formula	space group	method	avg. imaginary dielectric constant from band-to-band transitions (800–2500 nm)	⟨σ$_{abs}$⟩/V over the 700–1350 nm band for a small sphere in H₂O [μm² per μm³]	⟨σ$_{abs}$⟩/V over the 400–700 nm band for a small sphere in H₂O [μm² per μm³]
Heusler InCu$_2$Sc	Fm$\bar{3}$m	r2SCAN+rVV10	17.9	6.3	18.0
Ga$_3$Te	R$\bar{3}$m	r2SCAN+rVV10	57.9	2.1	8.2
ordered LaTe$_{0.75}$S$_{0.25}$	Pm$\bar{3}$m	r2SCAN+rVV10	3.44	23.2	23.6
Rh$_4$FeSi$_2$	R$\bar{3}$m	r²SCAN	28.8	4.6	13.1
Ta2NiB2	Immm	r²SCAN	32.2	5.5	13.6
Nb2Mo2C3	C2/m	r²SCAN	40.8	3.9	11.2
Sc$_4$CP$_2$	Pbam	r²SCAN	9.3	6.9	9.8
SnPdSm	Pnma	r²SCAN	20.9	7.5	17.5
La$_2$CCl	R$\bar{3}$m	r²SCAN	4.6	15.1	11.5
Zr$_4$GeSb$_7$	Pm	r²SCAN	22.5	3.5	8.0
WNbB$_2$	Amm2	r²SCAN	33.8	4.8	14.8
G-phase Ni$_{16}$Sc$_6$Ge$_7$	-	r2SCAN+rVV10	37.5	6.1	18.8
SnPr$_4$Te$_3$	I4/mmm	r²SCAN	6.6	13.1	17.9
In$_4$Ba$_9$	I4/m	r²SCAN	22.2	7.9	27.1
SnTi$_2$N	P6$_3$/mmc	r²SCAN	29.8	5.9	17.1
Ir$_5$Mn	P2/m	r²SCAN	92.2	2.1	7.9
Ir$_2$NbTi$_3$	Cmmm	r²SCAN	42.4	2.6	10.8
Sc2SbTe	R-3m	r²SCAN	5.6	10.8	13.0
Re$_4$Zr$_9$P	P6$_3$/mmc	r²SCAN	41.3	4.5	11.2
In$_6$Cu$_6$Lu	Immm	r²SCAN	42.3	4.5	11.3
Sn$_2$Pd$_2$Nd	P4/nmm	r²SCAN	24.8	6.6	23.5
Zr2FeGe2	C2/m	r²SCAN	32.2	5.1	13.8
ZnCa$_3$Si$_2$	Pnma	r²SCAN	12.0	4.2	17.1
AuPd$_2$Zr$_2$	Cmcm	r²SCAN	33.1	7.4	13.4
Ta$_3$GaN$_4$	Pm$\bar{3}$m	r²SCAN	39.9	1.11	20.5
SnMgTm	I4/mmm	r²SCAN	23.3	6.8	14.1
FeMoTa$_4$	P4/mmm	r²SCAN	50.1	3.7	11.3
Nb$_{25}$Sr$_4$O$_{40}$	P2/m	r²SCAN	7.2	5.8	17.4
Zr$_5$GeSb$_3$	P6$_3$/mcm	r²SCAN	43.1	4.3	15.5
Ga$_6$Zr$_5$Sc$_5$	Amm2	r²SCAN	32.8	4.4	18.6
RuNb$_8$	Fmmm	r2SCAN+rVV10	48.4	3.7	10.9
AuNiGe$_2$	P$\bar{3}$m1	r²SCAN	39.6	3.49	15.7